We ran DFT (PBEsol) on CaAu5Ga (space group I-4m2) and found that its V/N is 18.6 A^3/atom.
We ran DFT (PBEsol) on Hf1 In1 Ti6 (space group Amm2) and found that its V/N is 17.7 A^3/atom.
We ran DFT (r2SCAN) on BeCdSSe (space group P3m1) and found that its V/N is 21.0 A^3/atom.
When Si4 Ta3 Ti1 (space group Cmc2₁) is calculated with HSE12s+SOC, the V/N is 14.9 A^3/atom.
We ran PET-OMat-S (machine-learned potential) on Cr1 Ru2 (space group Pnma) and found that its V/N is 13.3 A^3/atom.
We ran DFT (PBEsol) on Ag1 Ti1 Zn2 (space group P4/mmm) and found that its V/N is 15.3 A^3/atom.
When Ba2 Mn1 S6 U1 (space group Fm3̄m) is calculated with DFT (PBEsol), the V/N is 23.8 A^3/atom.
When Cu4 Ga1 Pd7 (space group P3̄m1) is calculated with r2SCAN+rVV10, the V/N is 13.5 A^3/atom.